DFT results

Sc4PtNi2Al (space group R-3m) (-1.5% biaxial strain in the (0001) plane) was studied in PET-OMAD-S (machine-learned potential), where its energy relative to the unstrained cell equals 4.737 meV/atom and its mean in-plane stress, positive in tension equals -3.051 GPa.

beta-ZrSi (space group Cmcm, No. 63) ([001] axis strained uniaxially by -1%) was studied in DFT (r2SCAN), where its longest distance from Si to its first shell of neighbours equals 2.924 Å and its mean transverse strain equals 0.294 %.

Within GW (G0W0@PBEsol), Zn6STe5 (space group P3m1, No. 156) (-1.5% (10-10) biaxial strain) is found to have a theoretical smallest direct gap of 1.289 eV.

Fe3Rh2PdNi6 (space group Pmm2, No. 25) was studied in HSE12s (remark: doubtful: the cell isn't fully relaxed), where its volume equals 13.1 Å³/atom.

Within sX-LDA, GaIn3N2Sb2 (space group Pm) is found to have a theoretical band gap of 0.00 eV.

Within r²SCANh, MgCdHg2Se4 (space group P3m1, No. 156) is found to have a theoretical smallest direct gap of 0.602 eV.

Within rev-vdW-DF2, PdTeO3 (space group P2_1/m, No. 11) is found to have a hole mass (harmonic mean over directions) of 1.742 m_e, a shear modulus (Hill average) of 20.81 GPa, a Young's modulus (Hill average) of 53.91 GPa, a median energy of the optical transitions of 4.263 eV and a Poisson's ratio (Hill average) of 0.295.

Zr2CdC (space group P6_3/mmc, No. 194) was studied in hybrid DFT (HSE06), where its theoretical band gap equals 0.00 eV.